First-principles data

With HSE06 on r2SCAN geometries, we obtain for an O atom (bonded to 1 In, 1 Ga and 1 Zn; to 2 In, 1 Ga and 1 Zn without the defect; 3.89 Å from the defect) at an O vacancy holding one H (charge +1; as H on metal; the missing O was bonded to 2 In, 1 Ga and 1 Zn; nearest metals Ga at 1.6 Å, Zn at 2.0 Å, In at 2.2 Å, In at 2.6 Å and Zn at 3.3 Å) in a-InGaZnO₄ cooled at a rate of 3 × 10¹² K/s (remark: such values missed their lab check; a learned potential made the glass) a quadrupole coupling C_Q of ¹⁷O of 4.66 MHz.
With r2SCAN+rVV10//rev-vdW-DF2, we obtain for the reaction Al(CH3CH(CH3)O)(N(CH3)2)* → Al(N(CH3)2)* + CH3CH(CH3)O* on Al-terminated Al3Ti(110) (remark: this method puts whole depositions too far uphill) a reaction energy (each species adsorbed separately) of 0.71 eV.
With PBEsol on r2SCAN geometries, we obtain for dissolved Fe in RuAl [Pm-3m] (rich limits set by the pure elements or spontaneous vacancies, ignoring other compounds) (remark: the same calculation in r2SCAN missed its lab check; this route is in doubt) an equilibrium activation energy of diffusion by Ru vacancies, from its most stable site (Ru-rich) of 4.57 eV, an equilibrium activation energy of diffusion by Al vacancies, from its most stable site (Ru-rich) of 6.57 eV, an equilibrium activation energy of diffusion by Ru vacancies, from its most stable site (Al-rich) of 2.81 eV and an equilibrium activation energy of diffusion by Al vacancies, from its most stable site (Al-rich) of 9.83 eV.
Calculations on HfCl4 adsorbed on a full inhibitor layer of (dimethylamino)trimethylsilane (bound by SiMe3(NMe2) → SiC4H12N* + CH3*; 0.9 per nm²) on bare a-Al₂O₃ (1.11 nm² supercell) with transition-state theory on r2SCAN+rVV10 (remark: not checked against measurements; one patch of a glass that a learned potential made; with estimated vibrations) yield a Arrhenius activation energy of molecular desorption (250 °C) of 2.37 eV, a log10 of the prefactor of molecular desorption in s⁻¹ (250 °C) of 18.7, a log10 of the rate constant of molecular desorption in s⁻¹ (150 °C) of -9.6, a log10 of the rate constant of molecular desorption in s⁻¹ (250 °C) of -4.2 and a log10 of the rate constant of molecular desorption in s⁻¹ (350 °C) of -0.5.
With scalar-relativistic r2SCAN, we obtain for an isolated neutral Sc–In atom pair (spin treatment: unrestricted, state: lowest found) a net number of unpaired spins (1.3 Å apart) of 4, a net number of unpaired spins (1.4 Å apart) of 4, a net number of unpaired spins (1.5 Å apart) of 4, a net number of unpaired spins (1.6 Å apart) of 2, a net number of unpaired spins (1.8 Å apart) of 2 and a net number of unpaired spins (2 Å apart) of 2.
Calculations on wurtzite ZnO with Mg on 25% of the cation sites, with the dopants filling whole columns along c (stress-free, Zn36Mg12O48 cell) with LDA (remark: the same calculation in r2SCAN+rVV10 missed its lab check) yield an optical permittivity perpendicular to c of 4.20 and an optical permittivity along c of 4.29.
Calculations on the reaction cyclo[C(CH2CH3)CCHCHCH]* → cyclo[C(CHCH3)CCHCHCH]* + H* on Ru(10-15) with r2SCAN+rVV10//rev-vdW-DF2 (remark: the same calculation in rev-vdW-DF2 missed its lab check) yield an activation barrier from the adsorbed reactant of 0.49 eV.
Calculations on the aqueous half-reaction [RuF(H2O)5]²⁺ + e⁻ ⇌ [RuF(H2O)5]⁺ with ωB97M-V/SMD//B3LYP-D4 with 12 explicit outer waters (remark: the method's mean absolute error on like measurements is 0.19 V) yield a standard reduction potential vs SHE of 0.15 V.
Calculations on diffusion of interstitial Si in hexagonal lanthanum(III) oxide (path: the lowest for long-range travel within one plane, charge 0) with PBEsol (remark: not checked against measurements) yield a migration barrier of 1.21 eV.
With ωB97M-V/SMD//B3LYP-D4 with no outer waters, we obtain for aqueous-phase [Hg(C₆H₅N₃)(OH)(H₂O)₂]+ (distorted seesaw, singlet, ligand bound by 1 ring N, protonated at ring N; ligand, in any protonation state: benzotriazole) an intrinsic atomic orbital charge on Hg of 1.37 e, an intrinsic atomic orbital charge on the benzotriazole ligand of 0.26 e, a mean intrinsic atomic orbital charge per water ligand of 0.01 e, an intrinsic atomic orbital charge on the hydroxide ligand of -0.64 e and an intrinsic atomic orbital charge on the most positive H of 0.421 e.
With CCSD(T)//ωB97X-D3(BJ), we obtain for the gas-phase ion-pair formation e⁻ + TaMe2 → TaMe⁺ + CH3⁻ + e⁻ (remark: not checked against measurements; spin-contaminated) a thermochemical threshold energy at 0 K of 9.90 eV.
Calculations on Cr incorporated on the Zr sublattice in monoclinic zirconium oxide (global-minimum configuration found for each charge state) with HSE06 (remark: not checked against measurements) yield a relaxation volume (charge -1, Fermi level at the valence band top) of -3.3 Å³ and a relaxation volume (charge -1, Fermi level at the conduction band bottom) of -2.7 Å³.